DFT results

crystal & symmetry & system & theory & remark & substitutional energy [eV] \\
\hline
ordered Al0.75In0.25 & #139 & Sn_Al (site 2 of 2), substituted fraction x = 1/24 & PET-MAD-S 1.6 (machine-learned potential) & - & 0.53 \\
L10 PdHg & - & Al_Hg, substituted fraction x = 1/16 & PET-OMAD-S (machine-learned potential) & - & -1.10 \\
NbWSSe3 & #156 & As_Se (site 1 of 3), substituted fraction x = 1/12 & PET-OMAD-S (machine-learned potential) & doubtful: it includes the strain energy of another functional's geometry & 1.54 \\
InTe & I4/mcm & Se substituting for Te, under +1% of biaxial strain in the (001) plane, 1 in 16 & DFT (r2SCAN) & - & -0.32 \\
ordered Ga1.5Al0.5O3 & #146 & Sn_Ga (site 2 of 3), substituted fraction x = 1/12 & DFT (LDA) & doubtful: it includes the strain energy of another functional's geometry & 3.29 \\
α-lithium metaaluminate & #166 & N_O, biaxial ε∥ = -0.75% in (0001) ({111} in cubic indices), 1/14 substitution & SevenNet-0 (machine-learned potential) & - & 5.49 \\
TaMoS2Se2 & #187 & I_Se, substituted fraction x = 1/8 & PET-OMat-S (machine-learned potential) & doubtful: it includes the strain energy of another functional's geometry & 1.15 \\
Ba2F2BrCl & P4mm & O substituting for Cl, 1 in 4 & DFT (r2SCAN) & doubtful: it includes the strain energy of another functional's geometry & 2.66 \\
InGa2PAs2 & #156 & Zn_In, substituted fraction x = 1/4 & DFT (r2SCAN) & - & 0.21 \\
Sn2HfGeN4 & #8 & vanadium at the Ge position, substituted fraction x = 1/4 & SCAN & doubtful: it includes the strain energy of another functional's geometry & -1.59 \\
rhodium ditelluride & #205 & I_Te, substituted fraction x = 1/16 & DFT (PBEsol) & - & 0.43 \\
Cu2ZnHfS4 & I-4 & Ag substituting for Cu (site 1 of 2), 1 in 8 & PET-OMat-S (machine-learned potential) & - & 0.28 \\
HfZrSi2O8 & #82 & Ge_Si (site 1 of 2), substituted fraction x = 1/4 & PET-OMat-S+D3(BJ) (machine-learned potential) & - & 3.26 \\
Ba3Si4 & #136 & Cs_Ba (site 2 of 3), substituted fraction x = 1/12 & DFT (PBEsol) & - & 1.99 \\
CsKAgScCl6 & #216 & Hg_Ag, substituted fraction x = 1/4 & DFT (r2SCAN) & doubtful & 1.33 \\
Ge4SSe2Te & #160 & As_Se (site 1 of 2), substituted fraction x = 1/8 & PET-OMat-S (machine-learned potential) & - & 0.74 \\
Cd3HgS2Se2 & #25 & As_Se (next to 2 Cd and 2 Hg), substituted fraction x = 1/8 & DFT (LDA) & doubtful: it includes the strain energy of another functional's geometry & 1.52 \\
sodium yttrium sulfide & #166 & Sr_Na, substituted fraction x = 1/7 & DFT (PBE) & - & -0.78 \\
Al3As2Sb & I-4m2 & S substituting for Sb, 1 in 5 & PET-OMat-S (machine-learned potential) & - & -1.12 \\
MgAl2O4 & R3m & Sn substituting for Al (4-fold site), 1 in 8 & PET-OMat-S (machine-learned potential) & - & 4.66 \\
Fe3Sn & #194 & Bi_Sn, substituted fraction x = 1/6 & MACE-MPA-0 (machine-learned potential) & - & 1.09 \\
GeSi11 & #156 & Co_Si (site 3 of 11), substituted fraction x = 1/33 & DFT (LDA) & - & 1.62 \\
RhCuAl4 & I422 & Mn substituting for Cu, 1 in 4 & DFT (PBEsol) & - & 0.47 \\
La4BiSb & I4mm & Si substituting for Sb, 1 in 5 & PET-MAD-S 1.6 (machine-learned potential) & - & 1.35 \\